Calculated properties

formula & symmetry & method & result \\
\hline
Zn$_5$Pb & R32 & PET-OMAD-S (machine-learned potential) & elastic stiffness coefficient c$_{11}$ 84.68 GPa; elastic stiffness coefficient c$_{12}$ 80.10 GPa; elastic stiffness coefficient c$_{13}$ 44.39 GPa; elastic stiffness coefficient c$_{33}$ 68.57 GPa; elastic stiffness coefficient c$_{44}$ 20.55 GPa \\
AlBN$_2$ & P3m1 & PBE0 & calculated E$_{gap}$ 6.3 eV \\